DFT results

In₃AsSb₂ in P3m1, No. 156, As_Sb (q = 0) center (site 1 of 2), 24-atom supercell, referenced to the pure elements by PBEsol → ΔEf -0.2 eV